| Compound | Symmetry | Case | Theory | Remark | Calculated band gap [eV] |
|---|---|---|---|---|---|
| inverse Heusler Mn2CoSb(110) surface | - | slab thickness = 6.3 Å | DFT-HSE06 | - | 0.0 |
| ScNb2Si2 | P4/mbm | - | DFT-HSE06 | - | 0.0 |
| BiSb3SeTe5 | Cm | - | rev-vdW-DF2 | doubtful: the gap is so narrow that the bands may be crossed or inverted | 0.0 |
| Y2Cu2GeSn(11-20) surface | P3m1 | slab thickness = 4.4 Å | HISS | - | 0.4 |
| Sc2HfNiCu2Al3 | Amm2 | - | DFT-HSE06 | - | 0.0 |
| YSc2Ni3(110) surface | P4/mmm | slab thickness = 4.5 Å | DFT-HSE06 | - | 0.0 |
| MgYGe | I4/mmm | - | HSEsol | - | 0.0 |
| CsRbH2BrCl3 | C2 | - | DFT-HSE06 | - | 5.9 |